Computed values

S1 Ta2 (Pbcm, orthorhombic), (1 0 0) face, terminated by 2 S over Ta
functional: r²SCAN
work function Φ: 4.27 eV

Ag2 Sn1 Te3 (Imm2, orthorhombic), (0 1 0) face, terminated by AgTe over SnTe
functional: r²SCAN+rVV10
direction-averaged surface stress (tensile positive): 0.0 N/m

Au1 In5 Te8 (C2, monoclinic), (0 0 1) face, terminated by InTe<sub>2</sub> over Te, from the bulk band edges
functional: r²SCAN+rVV10
electron affinity (EA): 4.42 eV

Ba1 Ga2 Se4 (Cccm, orthorhombic), Ga antisite on the Se site, site 8k at 0.25 0.25 0.16
functional: r²SCAN+rVV10 with HSE06 band edges
remark: further charges may be stable
0–0 transition energy for hole capture starting from charge state 0: 1.85 eV
Franck–Condon relaxation energy on hole trapping by the 0 charge state: 0.52 eV
mean energy of the phonons coupled to hole capture by a centre of charge 0: 18 meV
lower bound on the electron–phonon coupling strength (Huang–Rhys S) for hole capture at defect charge 0: 29.4
classical hole capture barrier (q = 0): 0.86 eV
E<sub>em</sub> (radiative h⁺ capture, initial charge 0): 1.33 eV

Sb2 Se5 Sn1 (P1, triclinic)
functional: r²SCAN+rVV10
calculated energy band gap of an isolated layer: 1.76 eV
calculated lowest single-layer direct bandgap: 1.89 eV
calculated monolayer band gap with spin-orbit coupling: 1.71 eV

L21 ThAu<sub>2</sub>In, (1 1 1) face, terminated by In over Au and, on the other side, terminated by Au over Th
functional: r²SCAN
average surface energy of the two slab faces: 1.04 J m⁻²
directionally averaged mean tensile surface stress f: 1.8 N/m

rock-salt lanthanum monotelluride (Fm-3m, cubic), (1 1 1) face, terminated by a half-occupied layer of La over Te
functional: r²SCAN+rVV10
direction-averaged surface stress (tensile positive): 0.1 N/m

9R-barium metasilicate, O self-interstitial, in the growth that favours it most
functional: r²SCAN with HSE06 band edges
remark: further charges may be stable
formation energy E<sub>f</sub> of the defect with charge 0 for a Fermi level at the top of the valence band: 1.84 eV
formation energy E<sub>f</sub> of the defect with charge -2 for a Fermi level at the top of the valence band: 6.81 eV

orthorhombic TiPd martensite, (1 0 0) face, terminated by TiPd over TiPd
functional: r²SCAN
work function Φ: 4.15 eV

Al4 La1 (I4/mmm, tetragonal), (0 0 1) face, terminated by a half-occupied layer of La over Al
functional: r²SCAN
surface formation energy: 1.04 J m⁻²

Ca5 Co1 O6 (C2/m, monoclinic), (1 3 1) face, terminated by Ca5 Co1 O6 over Ca5 Co1 O6
functional: r²SCAN+U
surface formation energy: 0.76 J m⁻²

Mg6 O8 Ti1 (Fm-3m, cubic), Cl incorporated on the O sublattice, site 24e at 0.23 0 0, in the growth that favours it most
functional: r²SCAN with HSE06 band edges
formation energy with the Fermi level at midgap: 0.59 eV